{"formula": "WRh3", "sg": "I4/mmm", "case": "(100) surface, 7.6 Å film", "xc": "r2SCAN meta-GGA", "DOS near E_F (about ±0.2 eV) [states/eV per atom]": 0.963}
{"formula": "tetragonal CoCu3Al5 (100)", "sg": "I-4m2, No. 119", "case": "film thickness 6.0 Å", "xc": "r2SCAN meta-GGA", "DOS near E_F (about ±0.2 eV) [states/eV per atom]": 0.311, "spin polarization near the Fermi level [%]": 0.48, "highest spin moment of any atom [μB]": 1.073}
{"formula": "orthorhombic Sc3CoCu2 (010)", "sg": "Cmmm, No. 65", "case": "film thickness 6.7 Å", "xc": "DFT (PBEsol)", "DOS near E_F (about ±0.2 eV) [states/eV per atom]": 0.739, "spin polarization near the Fermi level [%]": -1.50}
{"formula": "tetragonal Fe2IrAl3 (110)", "sg": "P4/mmm, No. 123", "case": "film thickness 8.2 Å", "xc": "DFT (PBEsol)", "DOS near E_F (about ±0.2 eV) [states/eV per atom]": 0.754, "spin polarization near the Fermi level [%]": -55.32, "highest spin moment of any atom [μB]": 1.998}
{"formula": "tetragonal RhNi (100)", "sg": "I41/amd, No. 141", "case": "film thickness 5.4 Å", "xc": "HSE06 hybrid DFT", "DOS near E_F (about ±0.2 eV) [states/eV per atom]": 0.337, "spin polarization near the Fermi level [%]": -45.71, "highest spin moment of any atom [μB]": 1.196}
{"formula": "tetragonal NbNi2Zn3", "sg": "P4/mmm, No. 123", "xc": "HSE06 hybrid DFT", "DOS near E_F (about ±0.2 eV) [states/eV per atom]": 0.356}
{"formula": "HfTiN2", "sg": "P63/mmc", "case": "(11-20) surface, 7.7 Å film", "xc": "optB88-vdW", "DOS near E_F (about ±0.2 eV) [states/eV per atom]": 0.432}
{"formula": "monoclinic HfTaS2Se2", "sg": "C2/m, No. 12", "xc": "HSE06+D3(BJ)", "DOS near E_F (about ±0.2 eV) [states/eV per atom]": 0.303}
{"formula": "Ca2Pd2Ga", "sg": "C2/c", "case": "(010) surface, 11.3 Å film", "xc": "r2SCAN meta-GGA", "DOS near E_F (about ±0.2 eV) [states/eV per atom]": 0.466}
{"formula": "Ta2Nb", "sg": "I4/mmm", "xc": "HSE06 hybrid DFT", "DOS near E_F (about ±0.2 eV) [states/eV per atom]": 1.169, "average electron speed at the Fermi level [10⁵ m/s]": 5.651}
{"formula": "Hf5NbFe4", "sg": "P4/mmm", "case": "(101) surface, 12.2 Å film", "xc": "HSE06 hybrid DFT", "remark": "doubtful", "DOS near E_F (about ±0.2 eV) [states/eV per atom]": 0.372}
{"formula": "Ti2As", "sg": "I4/mmm", "xc": "HSE06 hybrid DFT", "DOS near E_F (about ±0.2 eV) [states/eV per atom]": 0.427}